compound	system	method	remark	avg. ICOHP (Si–Si back bonds, intact), before modification, surface Si binding 1 added H [eV]	average back-bond ICOHP to Si after surface modification (unbroken bonds, surface Si with 1 added H) [eV]
initially bare Si(100), with buckled dimers (p(2×2)), after adsorbing 6.8 H per nm²	1.18 nm² cell	r2SCAN+rVV10	from a provisional projection	-5.59	-5.35